Calculated properties

r2SCAN+D3(BJ) run on SnZrHf2Se8 (P3m1, No. 156), In-for-Sn substitution (InSn), 1/4 substitution (remark: doubtful) finished: total magnetization of the cell = 0.933 μ_B
r2SCAN+D3(BJ) run on Cs3TeO4F (P-43m, No. 215), Cl-for-O substitution (ClO), 1/16 substitution finished: total magnetization of the cell = 1 μ_B, highest spin moment of any atom = 0.236 μ_B
SOGGA run on Al6P2As3Sb (P3m1, No. 156), Sn-for-As substitution (SnAs) (site 3 of 3), 1/9 substitution (remark: doubtful) finished: total magnetization of the cell = 0.218 μ_B, highest spin moment of any atom = 0.033 μ_B
OFR2 run on RuNa4H6 (R-3c, No. 167), Ir-for-Ru substitution (IrRu), 1/4 substitution (remark: doubtful) finished: total magnetization of the cell = 0.408 μ_B, highest spin moment of any atom = 0.051 μ_B
r2SCAN meta-GGA run on MnPbAg2Cl6 (R-3, No. 148), neutral vacant Ag site (VAg), supercell size: 30 atoms finished: total magnetization of the cell = 14 μ_B, highest spin moment of any atom = 4.510 μ_B
CAM-B3LYP run on Ag4TeO4S (P213, No. 198), Ti-for-Ag substitution (TiAg) (6-fold site), 1/16 substitution finished: total magnetization of the cell = 1 μ_B, highest spin moment of any atom = 0.878 μ_B
r2SCAN+rVV10 run on BeZnTe2 (Cm), In substituting for Zn (site 2 of 2), 1 in 8 finished: total magnetization of the cell = 1 μ_B, highest spin moment of any atom = 0.223 μ_B
r2SCAN meta-GGA run on Sr3B2O6 (R-3c), Si substituting for B, 1 in 8 finished: total magnetization of the cell = 1 μ_B, highest spin moment of any atom = 0.093 μ_B
r2SCAN+D3(BJ)-ATM run on M'-type TaYO4, Ca-for-Ta substitution (CaTa), 1/4 substitution finished: total magnetization of the cell = 3 μ_B, highest spin moment of any atom = 0.756 μ_B
PBEsol+D3(BJ) run on Mg2CuGaSe4 (I-42m), I substituting for Se, 1 in 20 (remark: doubtful: the moment doesn't fit the electron count, so bands are partly filled on this k-mesh) finished: total magnetization of the cell = 0.889 μ_B, highest spin moment of any atom = 0.247 μ_B
DFT (PBEsol) run on GaCoFe4 (P4/mmm, No. 123), Zn-for-Ga substitution (ZnGa), 1/4 substitution (remark: doubtful) finished: total magnetization of the cell = 42.17 μ_B
BEEF-vdW run on orthorhombic MgGeN2 (Pna21, No. 33), Au-for-Mg substitution (AuMg), 1/8 substitution finished: total magnetization of the cell = 0.999 μ_B, highest spin moment of any atom = 0.331 μ_B
MGGAC run on anticotunnite Li2O, Fe-for-Li substitution (FeLi) (3-fold site), 1/16 substitution finished: total magnetization of the cell = 3.002 μ_B, highest spin moment of any atom = 2.813 μ_B
mBJ run on TeO3 (R-3c, No. 167), Ir-for-Te substitution (IrTe), 1/8 substitution finished: total magnetization of the cell = 3 μ_B, highest spin moment of any atom = 1.590 μ_B
rVV10 run on HfCl2Br2 (P2/c, No. 13), Bi-for-Hf substitution (BiHf), 1/6 substitution (remark: doubtful) finished: total magnetization of the cell = 0.080 μ_B, highest spin moment of any atom = 0.015 μ_B
r2SCAN meta-GGA run on Ta2BaO6 (P4/mmm, No. 123), neutral vacant Ta site (VTa), supercell size: 36 atoms finished: total magnetization of the cell = 4.941 μ_B, highest spin moment of any atom = 1.550 μ_B
rVV10 run on Sb2Se2Te (R-3m, No. 166), Pt-for-Sb substitution (PtSb), 1/26 substitution (remark: doubtful) finished: total magnetization of the cell = 0.497 μ_B, highest spin moment of any atom = 0.115 μ_B
DFT-LDA run on y-Y2Si2O7, Bi-for-Si substitution (BiSi) (site 1 of 2), 1/8 substitution finished: total magnetization of the cell = 1 μ_B, highest spin moment of any atom = 0.234 μ_B
DFT (PBEsol) run on CaF2 (Fm-3m), Cr substituting for Ca, 1 in 8 finished: total magnetization of the cell = 4 μ_B, highest spin moment of any atom = 3.352 μ_B
SOGGA run on CdPtLu4 (F-43m, No. 216), neutral Cd interstitial (Cd_i), supercell size: 24 atoms finished: total magnetization of the cell = 0.005 μ_B, highest spin moment of any atom = 0.000 μ_B
WC run on MnLiNaS2 (P1, No. 1), neutral Li-on-Na antisite defect (LiNa), supercell size: 30 atoms finished: total magnetization of the cell = 0.000 μ_B, highest spin moment of any atom = 4.184 μ_B
DFT (PBEsol) run on Na2LiCoH6 (P-3m1), neutral Co-on-Li antisite, 60-atom cell finished: total magnetization of the cell = 2 μ_B, highest spin moment of any atom = 1.383 μ_B
DFT (PBEsol) run on layered NbLiO2, Ir-for-Li substitution (IrLi), doped with 12.5% iridium finished: total magnetization of the cell = 2 μ_B, highest spin moment of any atom = 1.346 μ_B
DFT (PBEsol) run on AgRuCa2O6 (R3, No. 146), neutral vacant Ca site (VCa) (site 2 of 2), supercell size: 40 atoms finished: total magnetization of the cell = 2 μ_B, highest spin moment of any atom = 0.363 μ_B
r2SCAN meta-GGA run on ilmenite TiNiO3 (R-3, No. 148), Bi-for-Ti substitution (BiTi), 1/8 substitution (remark: not the ground state; doubtful) finished: total magnetization of the cell = 17 μ_B
DFT (PBEsol) run on Mn2K2RbF7 (I4/mmm, No. 139), Ga-for-Mn substitution (GaMn), 1/4 substitution (remark: not the ground state) finished: total magnetization of the cell = 14 μ_B, highest spin moment of any atom = 4.311 μ_B
r2SCAN+rVV10 run on VNiO4 (Imma, No. 74), W-for-vanadium substitution (W_V), 1/6 substitution finished: total magnetization of the cell = 7 μ_B, highest spin moment of any atom = 1.168 μ_B
optB88-vdW run on 2H-SnS2 (P-3m1), Li substituting for Sn, 1 in 9 (remark: doubtful: the moment doesn't fit the electron count, so bands are partly filled on this k-mesh) finished: total magnetization of the cell = 0.760 μ_B, highest spin moment of any atom = 0.058 μ_B
GAM run on SnCa3F2 (Cmcm, No. 63), Na-for-Ca substitution (NaCa) (4-fold site), 1/12 substitution (remark: doubtful: the moment doesn't fit the electron count, so bands are partly filled on this k-mesh) finished: total magnetization of the cell = 0.830 μ_B, highest spin moment of any atom = 0.068 μ_B
r2SCAN+D3(BJ)-ATM run on Cd2Zn2Se3Te (Pm), As substituting for Se (site 5 of 6), 1 in 12 (remark: doubtful) finished: total magnetization of the cell = 0.333 μ_B, highest spin moment of any atom = 0.109 μ_B
DFT (PBEsol) run on H4Mn2P2SO9 (P1, No. 1), middle dopant pair (remark: not the ground state) finished: total magnetization of the cell = 16 μ_B, highest spin moment of any atom = 3.329 μ_B
DD-r2SCANH run on zircon-type VBiO4, Ag-for-vanadium substitution (Ag_V), 1/6 substitution (remark: doubtful) finished: total magnetization of the cell = 2 μ_B